Within rev-vdW-DF2//r²SCAN+rVV10, the reaction Zn* + 2 F* + PEt3(g) → Zn vacancy + ZnF2(PEt3)(g) at a top Zn atom (originally bonded to 5 F) on ZnF2 surface with (110) orientation (1.65 nm² supercell) (remark: not checked against measurements) is found to have an overall energy of reaction per atom etched of 2.02 eV.
The reaction Zr* + 4 F* + CO(g) → Zr vacancy + ZrF4(CO)(g) at a top Zr atom (originally bonded to 6 F; already out on the surface, 6.4 Å from its lattice site) on fluorinated monoclinic ZrO2(-111) surface at a F coverage of 18.0 nm⁻² (rebuilt surface structure, A_cell = 1.33 nm²) was studied in r²SCAN+rVV10 (remark: not checked against measurements; the surface has many rebuilt forms, and lower ones may exist; the surface is metastable, as it has a lower form), where its overall energy of reaction per atom etched equals 2.19 eV.
Within rev-vdW-DF2//r²SCAN+rVV10, the etch reaction HfF4(s) + 3 iPrOH(g) → HfF(OiPr)3(g) + 3 HF(g) of HfF4 (bulk) (C2/c) (remark: only r2SCAN+rVV10 has a lab check's verdict) is found to have an overall energy of reaction per atom etched of 3.12 eV.
The reaction Al* + 3 F* + 2 PMe3(g) → Al vacancy + AlF3(PMe3)2(g) at a top Al atom (originally bonded to 5 F) on (11-20)-oriented α-AlF3 (1.39 nm² supercell) was studied in r²SCAN+rVV10 (remark: not checked against measurements), where its overall energy of reaction per atom etched equals 1.95 eV.
Within HSE06-D3(BJ)//r²SCAN+rVV10, the reaction Pb* + 2 F* + HCl(g) → Pb vacancy + PbFCl(g) + HF(g) at a top Pb atom (originally bonded to 7 F) on (111)-oriented β-PbF2 surface (1.35 nm² supercell) (remark: r2SCAN+rVV10 missed its lab check on which materials etch; may include a rearrangement of the surface; the vacancy's form may be peculiar to r2SCAN+rVV10) is found to have an overall energy of reaction per atom etched of 2.73 eV.
Within ωB97M-V//r²SCAN+rVV10, the reaction La* + 3 Cl* + 2 CH3COOH(g) → La vacancy + LaCl(CH3COO)2(g) + 2 HCl(g) at a top La atom (originally bonded to 8 Cl) on LaCl3(10-10) (1.96 nm² cell) (remark: r2SCAN+rVV10 missed its lab check on which materials etch) is found to have an overall energy of reaction per atom etched of 4.93 eV.
The reaction Sn* + 4 F* + 2 H2O(g) → Sn vacancy + SnF2(OH)2(g) + 2 HF(g) at a top Sn atom (originally bonded to 6 F) on SnF4 surface with (001) orientation (1.65 nm² supercell) was studied in ωB97M-V//r²SCAN+rVV10 (remark: r2SCAN+rVV10 missed its lab check on which materials etch), where its overall energy of reaction per atom etched equals 4.72 eV.
The etch reaction GaF3(s) + CF3COOH(g) → GaF2(CF3COO)(g) + HF(g) of GaF3 (bulk) (R-3c) was studied in ωB97M-V//r²SCAN+rVV10 (remark: only r2SCAN+rVV10 has a lab check's verdict), where its overall energy of reaction per atom etched equals 2.44 eV.